Calculated properties

gaseous MnI3 (name: manganese triiodide) was studied in binary-encounter-Bethe (BEB) theory on Hartree-Fock orbitals with an ωB97M-V threshold (remark: not checked against measurements; its ionization threshold is unsure; Hartree-Fock's electronic state may differ from DFT's; spin-contaminated), where its total electron ionization cross section at 10 eV equals 0.107 Å², its total electron ionization cross section at 12 eV equals 1.74 Å², its total electron ionization cross section at 15 eV equals 5.33 Å², its total electron ionization cross section at 20 eV equals 9.98 Å², its total electron ionization cross section at 30 eV equals 15.1 Å² and its total electron ionization cross section at 50 eV equals 17.9 Å².